First-principles data

Compound; Symmetry; Case; Method; Remark; Result
monoclinic Au2Al; C2/m; -; PET-OMAD-S (machine-learned potential); without LO-TO splitting; ω_max(Γ) 297 cm-1
Zr3Pd; Pm-3n; -; GGA-PBEsol; -; "polycrystalline Poisson's ratio ν (Hill average) 0.392; longitudinal acoustic velocity (polycrystalline average) 4.540 km s⁻¹; transverse sound velocity vt of the polycrystalline aggregate 1.917 km s⁻¹; θD^el 238.7 K"
orthorhombic Ni5Ag; Cmmm; -; r2SCAN+rVV10; -; computed band-gap energy 0.0 eV
tetragonal AgAlSe2; P-4m2; -; GGA-PBEsol; without LO-TO splitting; ω_max(Γ) 385 cm-1
Ga2Si2O7; Fd-3m; -; HSE06; -; formation energy -2.2 eV atom⁻¹
orthorhombic HfAuNiCu; Pmmm; -; HSE06; doubtful: it includes the strain energy of another functional's geometry; formation energy -0.1 eV atom⁻¹
rhombohedral LiIrSe2; R-3m; (11-20)-plane biaxial strain: +3%; GGA-PBEsol; without LO-TO splitting; ω_max(Γ) 216 cm-1
LuIn2Al; P4/mmm; -; rVV10; -; average DOS within approximately ±0.2 eV of the Fermi level 0.440 states/eV per atom
InGa5BAs7; R3m; -; GGA-PBEsol; -; "elastic stiffness coefficient c44 37.35 GPa; polycrystalline Poisson's ratio ν (Hill average) 0.259; theoretical Vickers hardness (Hv, empirical model) 6.124 GPa; longitudinal acoustic velocity (polycrystalline average) 4.826 km s⁻¹; transverse sound velocity vt of the polycrystalline aggregate 2.751 km s⁻¹; θD^el 324.4 K"
tetragonal AgIn2AsSe2; I-4m2; -; r2SCAN+SOC; -; volume per atom 28 Å³/atom
PbHgSnS3; P3m1; -; GGA-PBEsol; -; "density ρ 7.459 g/cm3; average nearest-neighbor distance ⟨dNN⟩ 2.821 Å; cell length a 4.059 Å; c 9.714 Å; average distance from the Hg site to its 6 nearest neighbors 2.774 Å"
trigonal GaAlNAs; P3m1; at 9 gigapascals; LDA+SOC; -; volume per atom 15 Å³/atom
2H-NbS2; -; applied [1-100]–[0001] shear of +6.75%; LDA; -; "average DOS within approximately ±0.2 eV of the Fermi level 0.854 states/eV per atom; strain energy 5.463 meV per atom; τ_shear 1.353 GPa"
Al2ZrO5; Cmcm; -; HSE06; -; computed Eg (direct) 6.661 eV
cubic NbFe4Pd; F-43m; -; WC; -; "average DOS within approximately ±0.2 eV of the Fermi level 1.077 states/eV per atom; spin polarization ratio near the Fermi energy -37.98 %; highest spin magnetic moment among all atomic sites 1.917 μ_B"
orthorhombic MgCd2ZnSe4; Amm2; -; r²SCAN; -; formation energy -0.9 eV atom⁻¹
Cd2Si3GeO10; P-1; -; r²SCAN; without LO-TO splitting; ω_max(Γ) 1006 cm-1
tetragonal YLuV2Se8; I-4; +1.5% (001) biaxial strain, out-of-plane dimension fixed; GGA-PBEsol; doubtful: the gap is so narrow that the bands may be crossed or inverted; computed band-gap energy 0.1 eV
CaCdO2; R-3m; -; r²SCAN; -; "elastic stiffness coefficient c13 86.34 GPa; elastic stiffness coefficient c33 203.6 GPa; elastic stiffness coefficient c44 54.42 GPa; polycrystalline Poisson's ratio ν (Hill average) 0.301; longitudinal acoustic velocity (polycrystalline average) 6.091 km s⁻¹; transverse sound velocity vt of the polycrystalline aggregate 3.249 km s⁻¹"
Ti2Mo; C2/m; -; GGA-PBEsol; -; volume per atom 16 Å³/atom
monoclinic InAl3Sb2As2; Cm; -; HSEsol; -; computed band-gap energy 0.6 eV
CrMo3Ru2; R-3m; +2.4% biaxial strain in the (11-20) plane; vdW-DF2; -; "average DOS within approximately ±0.2 eV of the Fermi level 0.850 states/eV per atom; strain energy 19.16 meV per atom; ⟨σ∥⟩ (tension positive) 7.629 GPa"
trigonal Sn4Ge7Si; P3m1; -; GFN1-xTB (tight binding); -; volume per atom 27 Å³/atom
TaNb4N5; Amm2; -; OFR2; -; average DOS within approximately ±0.2 eV of the Fermi level 0.088 states/eV per atom
tetragonal WFe3Si2; P4/mmm; -; GGA-PBEsol; -; volume per atom 11 Å³/atom
Mg2Pb2SSe3; P3m1; -; GLLB-SC; -; hole conductivity effective mass (directional harmonic mean) 1.170 m_e
tetragonal Cs2Li2SSe; P4mm; -; GGA-PBEsol; -; formation energy -1.2 eV atom⁻¹
monoclinic SrTaP2O8; C2/m; +2% (001) biaxial strain, out-of-plane dimension fixed; PET-OMAD-S (machine-learned potential); -; softest optical mode frequency at q = 0 (negative if unstable) 52.74 cm-1
trigonal Pt3SSe2Te3; P3m1; uniaxial strain ε = +1% along [1-100]; HSE06+D3(BJ); -; volume per atom 21 Å³/atom
Ge2Bi2S5; R3m; -; r2SCAN+rVV10; -; softest optical mode frequency at q = 0 (negative if unstable) 30.47 cm-1
orthorhombic AgCuAu2; Pmm2; -; r2SCAN+rVV10; -; volume per atom 16 Å³/atom
Ti3CN2; I4/mmm; -; r²SCAN; -; formation energy -1.7 eV atom⁻¹